DFT results

perovskite superlattice with BaTiO3 and BaSnO3 layered parallel to the (111) plane, alternating 3 and 1 cation planes, zero stress by LDA (remark: not checked against measurements) => formation energy relative to 0.75 perovskite BaTiO3 + 0.25 perovskite BaSnO3 -8.6 meV per formula unit
W substituting for Mo at the tetragonal MoSi2(110)/Ti-terminated TiN(111) coincidence interface, optimal segregation site, A = 0.71 nm² per solute, coincidence lattice of 4:9 surface meshes, azimuthal rotation 0.1°, TiN strained by 0.9% and 0.6% by r2SCAN (remark: an idealized interface, with no sites tried inside the TiN) => nearest Si neighbour distance from the W solute 2.57 Å, nearest Ti neighbour distance from the W solute 2.80 Å, nearest Mo neighbour distance from the W solute 3.18 Å, W solute charge from Bader analysis -0.38 e, atomic magnetic moment of the W solute, Hirshfeld partitioning 0.00 μ_B, site volume of the W solute from Voronoi tessellation 14.1 Å^3
Ga2O3 (amorphous), Ga atom (bonded to 5 O; 2.88 Å from the defect) at interstitial H (charge -1; as a hydroxyl; nearest metals Ga at 2.5 Å, Ga at 2.5 Å, Ga at 2.7 Å, Ga at 2.9 Å and Ga at 3.1 Å) by LAK on r2SCAN geometries (remark: such values missed their lab check; a learned potential made the glass; metals trap two of the electrons) => ⁷¹Ga quadrupolar coupling constant C_Q -21.5 MHz
zinc-blende SiGe, O–P defect pair (O(i)–P(Ge)), an ordered alloy, charge +1, Cs symmetry, local vibrational mode: the 6th highest of 7, in a phonon gap by r2SCAN (remark: its lab check passed, but had no case like this) => harmonic frequency ω 266 cm⁻¹
amorphous MgSiO3, one He atom, at one cell's bottleneck, in a ring of 2 Mg, 3 Si and 5 O atoms, centred 1.75 Å from the nearest atom of the undisturbed glass, closest contact He to O 2.10 Å by transition-state theory on r2SCAN+rVV10 (remark: not checked against measurements; a learned potential made the glass; uncertain by an order of magnitude or more; a real film may be far more permeable) => decadic logarithm of the gas permeability coefficient in mol·m⁻¹·s⁻¹·Pa⁻¹ for that cell at infinite dilution and 25 °C -32.9, decadic logarithm of the gas permeability coefficient in mol·m⁻¹·s⁻¹·Pa⁻¹ for that cell at infinite dilution and 200 °C -25.7, decadic logarithm of the gas permeability coefficient in mol·m⁻¹·s⁻¹·Pa⁻¹ for that cell at infinite dilution and 400 °C -22.1, decadic logarithm of the gas permeability coefficient in mol·m⁻¹·s⁻¹·Pa⁻¹ for that cell at infinite dilution and 900 °C -18.4
reaction SiH3N(CH3)2* → N(CH3)2* + SiH3* on Si-terminated IrSi(011) (axes b < a < c) precovered with 2.5 CH2CHCH2 per nm², surface cell area 1.57 nm² by harmonic transition-state theory on rev-vdW-DF2 (remark: this method missed its lab check on clean surfaces' barriers; the layer rearranges into a higher form than its reference, and a lower one may exist; it may split as it lands; the path may rise further; only an estimate, as no saddle converged; may be too fast, as any rise to the separated fragments isn't counted) => log10 of the forward rate constant in s⁻¹ at 200 °C 9.2, log10 of the forward rate constant in s⁻¹ at 300 °C 9.8, log10 of the forward rate constant in s⁻¹ at 400 °C 10.2
amorphous InGaZnO4 capped with amorphous Al2O3, O vacancy with added F (charge +1; 6.3 Å into the amorphous InGaZnO4 from the interface; nearest its centre are F at 0.0 Å, Ga at 2.0 Å and Zn at 2.2 Å) in a stack by PBEsol on HSE06 geometries (remark: atoms' shifts narrowly missed their lab check; one small model of the interface) => defect-induced initial-state Ga 2p CLS of a single atom at 2.0 Å from the centre of the defect 0.44 eV, defect-induced initial-state Zn 2p CLS of a single atom at 2.2 Å from the centre of the defect 0.43 eV, defect-induced initial-state In 3d CLS of a single atom at 2.3 Å from the centre of the defect 0.40 eV, defect-induced initial-state Ga 2p CLS of a single atom at 2.5 Å from the centre of the defect 0.44 eV, initial-state contribution to the defect-induced O 1s binding-energy shift ΔE_B of an individual atom 2.6 Å from the defect center (algebraically lower of 2 distinct shifts at that distance) 0.23 eV, defect-induced initial-state O 1s binding-energy shift for one atom 2.6 Å from the defect center (higher-valued of 2 site types at that distance) 0.51 eV
cubic indium oxide, O self-interstitial, charge -2, C3 symmetry, local vibrational mode: the highest of 3, 2-fold degenerate by r2SCAN (remark: its lab check passed, but had no case like this) => harmonic frequency ω 684 cm⁻¹, harmonic vibrational frequency (80-site supercell, single k-point) 708 cm⁻¹, harmonic wavenumber after ¹⁶O → ¹⁸O isotopic substitution of the defect's oxygen 679 cm⁻¹